Simulation summary

* adsorbed HfCl4 on bare amorphous Al2O3, coverage 0.90 per nm², reacted: split into HfCl3 (on Al and O) and Cl (on Al), 1 Hf-Cl bond opened: r2SCAN+rVV10 (remark: not checked against measurements; one small patch, and a learned potential made the glass; other products may be lower) reactive adsorption energy from the gas (negative if exothermic) -3.25 eV
* TMA precursor adsorbed on bare GaN(10-10), coverage 1.01 per nm², reacted: split into AlCH3 (on Ga and N) and 2 × CH3 (on Ga), 2 Al-C bonds opened: rev-vdW-DF2//r2SCAN+rVV10 (remark: not checked against measurements; counts from the monomer, though the vapour can be largely dimers; other products may be lower) reactive adsorption energy from the gas (negative if exothermic) -3.13 eV
* NO adsorbed on H-terminated Si(111), with one H on each top Si atom, coverage 0.87 per nm², reacted: its N on 2 Si, inserted into a surface bond, and in the surface 1 Si-Si bond opened: ωB97M-V//r2SCAN+rVV10 (remark: not checked against measurements; other products may be lower) reactive adsorption energy from the gas (negative if exothermic) -0.30 eV
* HBr adsorbed on AlN(0001), with NH2 on three in four of the top Al atoms and NH3 on the rest, coverage 1.00 per nm², reacted: split into Br (unbound) and H (on N), 1 Br-H bond opened: ωB97M-V//r2SCAN+rVV10 (remark: not checked against measurements; the slab has an unscreened polarization field; other products may be lower) reactive adsorption energy from the gas (negative if exothermic) -1.25 eV
* atomic H adsorbed on amorphous SiO2 with 4.1 Si-CH3 per nm², coverage 0.69 per nm², reacted: CH4 (with CH3 from the surface, unbound): r2SCAN+rVV10 (remark: not checked against measurements; one small patch, and a learned potential made the glass; other products may be lower) reactive adsorption energy from the gas (negative if exothermic) -0.82 eV
* HfCp(NMe2)3 adsorbed on amorphous HfO2 with 6.7 OH per nm², coverage 0.84 per nm², reacted: split into HfC9H17N2 (on O) and C2H7N (with H from the surface, unbound), 1 Hf-N bond opened: rev-vdW-DF2//r2SCAN+rVV10 (remark: not checked against measurements; one small patch, and a learned potential made the glass; other products may be lower) reactive adsorption energy from the gas (negative if exothermic) -1.77 eV
* SiH4 adsorbed on bare α-MoO3(010), coverage 0.77 per nm², reacted: split into SiH2 (on O) and H2 (unbound), 2 Si-H bonds opened and 1 H-H bond formed: HSE06-D3//r2SCAN+rVV10 (remark: not checked against measurements; electrons probably enter the slab's conduction band, so it's sensitive to the cell and method; other products may be lower) reactive adsorption energy from the gas (negative if exothermic) -1.95 eV
* SiMe2Cl2 adsorbed on hydroxylated monoclinic ZrO2(-111), with 4.5 bridging OH per nm², coverage 0.75 per nm², reacted: split into SiC2H6Cl (on O) and Cl (on Zr), 1 Si-Cl bond opened: ωB97M-V//r2SCAN+rVV10 (remark: not checked against measurements; other products may be lower) reactive adsorption energy from the gas (negative if exothermic) -2.13 eV
* NF3 adsorbed on the bare (0001) facet of Ru, coverage 0.99 per nm², reacted: split into N (on Ru) and 3 × F (on Ru), 3 F-N bonds opened: vdW-DF2 (remark: the same calculation in r2SCAN+rVV10 missed its lab check; other products may be lower) reactive adsorption energy from the gas (negative if exothermic) -7.25 eV
* H2Se adsorbed on β-Si3N4(0001) with 6.0 NH2 and 6.0 NH per nm², coverage 0.67 per nm², reacted: split into SeH (unbound) and H (on N), 1 Se-H bond opened: r2SCAN+rVV10 (remark: not checked against measurements; other products may be lower) reactive adsorption energy from the gas (negative if exothermic) -0.39 eV
* AlMe3 adsorbed on fluorinated anatase TiO2(101), with 5.2 terminal F and 5.2 bridging F per nm², coverage 0.86 per nm², reacted: split into AlCH3 (on F) and C2H6 (unbound), 2 Al-C bonds opened and 1 C-C bond formed: r2SCAN+rVV10 (remark: not checked against measurements; electrons probably enter the slab's conduction band, so it's sensitive to the cell and method; counts from the monomer, though the vapour can be largely dimers; other products may be lower) reactive adsorption energy from the gas (negative if exothermic) -3.85 eV
* F2 adsorbate on TiN(111) with a mixed O/O-H termination (2:1) that completely fills the next-layer N sites, coverage 1.08 per nm², reacted: split into 2 × F (on Ti), 1 F-F bond opened: rev-vdW-DF2 (remark: not checked against measurements; an idealized termination) reactive adsorption energy from the gas (negative if exothermic) -7.55 eV
* MoCl5 adsorbed on the clean Si-Co-Si-terminated CoSi2(111) surface, coverage 0.91 per nm², reacted: split into MoCl3 (on Co and Si), Cl (on Co and Si) and Cl (on Si), 2 Mo-Cl bonds opened: vdW-DF2 (remark: not checked against measurements; other products may be lower) reactive adsorption energy from the gas (negative if exothermic) -3.17 eV
* SiH2I2 on mono-Cl-terminated Ge(100)-(2×1), both dimer atoms carrying one Cl each, coverage 0.78 per nm², reacted: split into SiH2ClI (with Cl from the surface, unbound) and I (on Ge), 1 I-Si bond opened: RPBE-D3//r2SCAN+rVV10 (remark: not checked against measurements; other products may be lower) reactive adsorption energy from the gas (negative if exothermic) -0.69 eV